DFT results

[optB88-vdW] Mo1 Si1 Ti1 (P4/nmm, #129): density of states within about 0.2 eV of the Fermi level = 0.691 states/eV per atom
[vdW-DF-cx] InAgSn8 (C222): density of states within about 0.2 eV of the Fermi level = 0.490 states/eV per atom
[HISS] Ag3 Cu1 In2 (Pm, #6): density of states within about 0.2 eV of the Fermi level = 0.219 states/eV per atom
[hybrid DFT (HSE06)] Pt1 Rh1 (R-3m, #166): density of states within about 0.2 eV of the Fermi level = 1.186 states/eV per atom, mean Fermi velocity = 5.381 10⁵ m/s
[hybrid DFT (HSE06)] discandium carbide (P-3m1, #164): density of states within about 0.2 eV of the Fermi level = 0.530 states/eV per atom, mean Fermi velocity = 2.731 10⁵ m/s
[r2SCAN+rVV10] ordered SrNiRuSi1.5Ge0.5 (C2, #5), (001) biaxial strain, ε = -0.75%: density of states within about 0.2 eV of the Fermi level = 0.346 states/eV per atom, energy relative to the unstrained cell = 1.258 meV/atom, mean in-plane stress, positive in tension = -1.578 GPa
[LDA (VWN)] Ti2InC MAX phase, -1.5% strain applied along the [0001] axis: density of states within about 0.2 eV of the Fermi level = 0.318 states/eV per atom
[DFT (r2SCAN)] N1 P1 Ti2 (R3m, #160): density of states within about 0.2 eV of the Fermi level = 0.133 states/eV per atom, Drude plasma energy (mean over directions) = 1.875 eV, Drude plasma energy (in the basal plane) = 1.930 eV, Drude plasma energy (along c) = 1.760 eV, resistivity times mean free path, ρλ (mean over directions) = 59.69 10⁻¹⁶ Ω m², resistivity times mean free path, ρλ (in the basal plane) = 56.75 10⁻¹⁶ Ω m²
[r2SCAN+rVV10] Ag1 Pd2 Y1 (P4/mmm, #123): density of states within about 0.2 eV of the Fermi level = 0.319 states/eV per atom, mean Fermi velocity = 5.626 10⁵ m/s
[vdW-DF-cx] Ti2Ge (P-62m): density of states within about 0.2 eV of the Fermi level = 0.609 states/eV per atom
[AM05] As1 Ga1 Te2 (R-3m, #166): density of states within about 0.2 eV of the Fermi level = 0.201 states/eV per atom, mean Fermi velocity = 5.578 10⁵ m/s
[hybrid DFT (HSE06)] ordered W0.5Mo0.5Si0.5Ge1.5 (Cm, #8), under uniaxial strain of +1% in the [100] direction, other dimensions fixed: density of states within about 0.2 eV of the Fermi level = 0.082 states/eV per atom, energy relative to the unstrained cell = 2.003 meV/atom, uniaxial stress, positive in tension = 4.378 GPa